Computed values

Experiment gives unstrained V5Ge3 (I4/mcm) a band gap of 0 eV (metallic, no gap).
Q: What does PBEsol+DMFT give for V5Ge3 (P63/mcm) (-2% uniaxial strain along [1-100])?
A: The theoretical VBM–CBM gap is 0.00 eV.

Task: estimate the WC result for TaTiRu3Co3 (P-4m2, tetragonal).
Answer: theoretical VBM–CBM gap 0.00 eV

Task: estimate the HSE06 result for Na2TlCl5 (I4mm, tetragonal).
Answer: theoretical VBM–CBM gap 3.65 eV

Q: What does LDA give for CaMgZnSi2 (I-4m2) (on the lattice of CaAgZnSi2)?
A: The theoretical VBM–CBM gap is 0.00 eV.